Formula; Space group; System; Functional; Remark; Surface energy per unit area [J/m²]; expt.
orthorhombic B2CU; -; (001) slab, thickness t = 8.1 Å; rVV10+SOC; doubtful: it includes the strain energy of another functional's geometry; 3.20; -
AgITe; C2/m; (010) slab, thickness t = 10.5 Å; HSE06; doubtful: it includes the strain energy of another functional's geometry; 0.36; -
Rh3Si; I4/mcm; (101) slab, thickness t = 8.6 Å; MS1; doubtful: it includes the strain energy of another functional's geometry; 2.22; -
Cu2Nb; P6/mmm; (10-10) slab, thickness t = 11.0 Å; r²SCAN; -; 2.50; -
GaGeY; P3m1; (11-20) slab, thickness t = 6.2 Å; LDA; doubtful: it includes the strain energy of another functional's geometry; 1.27; -
GdKS2; R-3m; (11-20) slab, thickness t = 8.1 Å; r²SCAN; -; 0.73; -
MgRhZr; Pnma; (001) slab, thickness t = 12.2 Å; HSE06; doubtful: it includes the strain energy of another functional's geometry; 1.91; -
A-type O3Y2; -; (10-11) slab, thickness t = 22.1 Å; OFR2; doubtful: it includes the strain energy of another functional's geometry; 2.05; O3Y2 (cubic, Ia-3): mean surface energy 1.66 J/m² (surface enthalpy)
CoFe; Pm-3m; (110) slab, thickness t = 7.9 Å; MEAM (force field); -; 2.46; -
Co3PtRh; R3m; (11-20) slab, thickness t = 6.5 Å; r²SCAN; -; 2.16; -
BaGa2Ge2; Cmcm; (110) slab, thickness t = 12.2 Å; PBEsol; -; 0.83; -
NpH2; Fm-3m; (111) surface, 8.9 Å film; CHGNet 0.3.0 (machine-learned potential); not the ground state; 0.64; -